Formula  Space group  Functional  Remark  Result
Hf2Pd3Hg  P4mm  r2SCAN  -  Fermi-level DOS projected onto Hf 5d orbitals (per eV per Hf atom) 0.57; Fermi-level DOS projected onto Pd 4d orbitals (per eV per Pd atom) 0.10; Fermi-level DOS projected onto Hg 5d orbitals (per eV per Hg atom) 0.018
Cu(HSeO3)2·2H2O  P21/c, No. 14  r²SCAN+rVV10  -  K0 32 GPa
CsGaS3  P21/c, No. 14  r²SCAN+rVV10  -  ⟨V_Bader⟩(Cs) 38.3 Å^3; ⟨V_Bader⟩(Ga) 11.8 Å^3; ⟨V_Bader⟩(S) 30.4 Å^3
SrRhAl9  P63/mmc, No. 194  r2SCAN  metallic, and in good metals electrons carry most of the heat  bulk-to-shear modulus ratio 2.41; P-wave velocity VP 5.90 km/s; shear-wave speed cs 3.05 km/s; average sound speed v_avg 3.42 km/s; Debye temperature TD 385 K; glass limit of κ_lat 0.96 W/m-K
ScMgZnAl  Pmmm, No. 47  r2SCAN  -  ΔHf -0.3 eV atom⁻¹
WFe5  P4/mmm  r2SCAN  -  average interband dielectric loss factor ε″ over the 800–2500 nm band 45
Y2MgRh2  C2/c, No. 15  r2SCAN  -  unscreened free-carrier plasma energy ħω_p 2.87 eV; lowest unscreened intraband plasma energy over electric-field directions 2.72 eV; position of the lowest plasmon resonance 12.11 eV; absorptance averaged over the solar spectrum in the opaque limit 45 %; T_vis of a 10 nm film 26 %; width of the hyperbolic region 0.00 eV
YVO3  Imma, No. 74  r²SCAN+U shifted to the HSE06 gap  -  refractive index at 589 nm for light polarized along a 2.43; refractive index along the b axis at 589 nm 2.10; c-axis refractive index at 589 nm 2.50
ScPt4Al3  R-3m, No. 166  r2SCAN  -  Fermi-level DOS projected onto Sc 3d orbitals (per eV per Sc atom) 0.55; Fermi-level DOS projected onto Pt 5d orbitals (per eV per Pt atom) 0.13; Fermi-level DOS projected onto Al 3p orbitals (per eV per Al atom) 0.17
Pd2VTe6  Pnnm  r²SCAN+rVV10  -  mean atomic volume 25 Å^3/atom
V5Mo6Al  Cmmm, No. 65  r2SCAN  -  V 3d orbital occupancy per atom 3.9; mean energy of the filled vanadium 3d states measured from the Fermi level -1.58 eV; Mo 4d orbital occupancy per atom 5.3; mean energy of the filled molybdenum 4d states measured from the Fermi level -2.45 eV; Al 3p orbital occupancy per atom 2.4; mean energy of the filled aluminum 3p states measured from the Fermi level -3.00 eV
Y2Zn5Ga3  Ibam, No. 72  r2SCAN  -  ħω_p 4.97 eV; rms electron group velocity at EF 7.75 ×10⁵ m/s; bulk resistivity × electron mean free path 16.6 ×10⁻¹⁶ Ω m²; smallest intraband plasma frequency 4.70 eV; maximum plasma energy ħω_p 5.33 eV; product of resistivity and electron mean free path along the most favourable axis 13.9 ×10⁻¹⁶ Ω m²